| Formula | Space group | Case | Theory | Remark | Nearest-neighbour As–F distance, charge state +3 [Å] | Nearest-neighbour As–F distance, charge state +2 [Å] | Nearest-neighbour As–F distance, charge state +1 [Å] | Nearest-neighbour As–F distance, charge state 0 [Å] | Nearest-neighbour As–F distance, charge state -1 [Å] |
|---|---|---|---|---|---|---|---|---|---|
| alpha-AlF₃ | R-3c | As in an interstitial position | DD-RSH-CAM | this charge state isn't settled | 1.87 | 2.11 | 2.17 | 1.73 | 1.84 |